Calculated properties

Compound, Space group, Method, Atomic volume [Å³ per atom]
Rb4LiGaO4, I222, DFT (r2SCAN), 18.4
YIr2P2, P-3m1, DFT (r2SCAN), 17.2
lithium aluminum selenide, P3m1, DFT (PBE), 25.1
CaIn₂Te, P4/mmm, DFT (PBEsol), 29.3